Ba4Zn3F14 [P-62m] | r²SCAN | average Bader volume per Ba atom 22.9 Å3 | average Bader volume per Zn atom 9.4 Å3 | average Bader volume per F atom 14.5 Å3
C13H10Cl2O3 [P-1] | r2SCAN+rVV10 | average Bader volume per C atom 9.7 Å3 | average Bader volume per H atom 5.7 Å3 | average Bader volume per O atom 16.1 Å3 | average Bader volume per Cl atom 30.3 Å3
SiO2 [I-4] | r²SCAN | average Bader volume per Si atom 2.7 Å3 | average Bader volume per O atom 18.7 Å3
Th2TaNbN6 [P2_1/c] | r²SCAN | average Bader volume per Th atom 17.8 Å3 | average Bader volume per Ta atom 9.5 Å3 | average Bader volume per Nb atom 9.5 Å3 | average Bader volume per N atom 12.8 Å3
Y4MgCr3O12 [P-1] | r2SCAN+U | average Bader volume per Y atom 12.0 Å3 | average Bader volume per Mg atom 4.4 Å3 | average Bader volume per Cr atom 7.2 Å3 | average Bader volume per O atom 12.1 Å3
Li7Sn2 [Cmmm] | r²SCAN | average Bader volume per Li atom 4.1 Å3 | average Bader volume per Sn atom 65.3 Å3
Sc3RhCu [Cmcm] | r²SCAN | average Bader volume per Sc atom 13.8 Å3 | average Bader volume per Rh atom 29.4 Å3 | average Bader volume per Cu atom 22.6 Å3
MnRhGeO6 [P4_2nm] | r2SCAN+U | average Bader volume per Mn atom 6.7 Å3 | average Bader volume per Rh atom 10.5 Å3 | average Bader volume per Ge atom 6.0 Å3 | average Bader volume per O atom 10.7 Å3
Pr3Os [Pnma] | r²SCAN | average Bader volume per Pr atom 28.7 Å3 | average Bader volume per Os atom 35.8 Å3
NaBS2O8 [P2/c] | r²SCAN | average Bader volume per Na atom 9.1 Å3 | average Bader volume per B atom 1.1 Å3 | average Bader volume per S atom 3.5 Å3 | average Bader volume per O atom 16.1 Å3
Na2Ag2TiS4 [I-42m] | r2SCAN+rVV10 | average Bader volume per Na atom 10.4 Å3 | average Bader volume per Ag atom 24.2 Å3 | average Bader volume per Ti atom 9.8 Å3 | average Bader volume per S atom 34.7 Å3
Fe6CoGe [P4/mmm] | r²SCAN | average Bader volume per Fe atom 11.4 Å3 | average Bader volume per Co atom 11.8 Å3 | average Bader volume per Ge atom 15.0 Å3
Ti6CoSn2 [P-62m] | r²SCAN | average Bader volume per Ti atom 13.1 Å3 | average Bader volume per Co atom 21.4 Å3 | average Bader volume per Sn atom 28.8 Å3
K2LaCdF8 [Pmmm] | r²SCAN | average Bader volume per K atom 18.6 Å3 | average Bader volume per La atom 18.5 Å3 | average Bader volume per Cd atom 13.6 Å3 | average Bader volume per F atom 15.2 Å3
C49 TiSi2 [Cmcm] | r²SCAN | average Bader volume per Ti atom 9.8 Å3 | average Bader volume per Si atom 16.4 Å3
CsTl2In3I6 [C2/m] | r2SCAN+rVV10 | average Bader volume per Cs atom 37.9 Å3 | average Bader volume per Tl atom 32.6 Å3 | average Bader volume per In atom 31.9 Å3 | average Bader volume per I atom 47.9 Å3